DFT results

tetragonal O₃SrTi, mercury replacing titanium, net magnetization 0 μB (q = 0), 1 μB (q = -1), metastable geometry for q = 0 by r2SCAN + one-dimensional multiphonon theory with HSE06 coupling (remark: one charge is never the lowest (negative U); depends on the cell's size; may include a distortion of the host itself; other routes probably dominate; such values missed their lab check badly, and real capture can be far faster) -> direct multiphonon capture cross-section at 300 K (hole capture at charge -1) 3e-15 cm²
monoclinic O₂Zr, nitrogen replacing oxygen, on O bonded to 3 Zr at 2.09 Å on average, magnetization 1 μB per cell at charge +2 and 0 μB per cell at charge +1, not the lowest-energy form at charge +1 by DD-r2SCAN + one-dimensional multiphonon theory with HSE06 coupling (remark: it has rearranged away from the named sites; one charge is never the lowest (negative U); other routes probably dominate; depends on where the coupling is taken; such values missed their lab check badly, and real capture can be far faster) -> direct multiphonon capture cross-section at 300 K (electron capture at charge +2) 3.2e-24 cm²
Si2N2O (Cmc21), Cr on Si's site, net spin 2 μB at charge 0 and 3 μB at charge -1 by HISS + one-dimensional multiphonon theory with HSE06 coupling (remark: other routes probably dominate; such values missed their lab check badly, and real capture can be far faster) -> direct multiphonon capture cross-section at 300 K (hole capture at charge -1) 3.2e-22 cm²
monoclinic HfO2 (P21/c), Ti on Hf's site next to interstitial Li, net spin 0 μB at charge +1 and 1 μB at charge 0 by HSE06 + one-dimensional multiphonon theory (remark: from an extrapolated curve; other routes probably dominate; depends on where the coupling is taken; such values missed their lab check badly, and real capture can be far faster) -> direct multiphonon capture cross-section at 300 K (electron capture at charge +1) 4.3e-17 cm², direct multiphonon capture cross-section at 150 K (electron capture at charge +1) 1.9e-17 cm², direct multiphonon capture cross-section at 450 K (electron capture at charge +1) 1.2e-16 cm², direct multiphonon capture coefficient at 300 K (electron capture at charge +1) 4.1e-10 cm³/s, activation energy of the capture cross-section near 300 K (electron capture at charge +1) 0.06 eV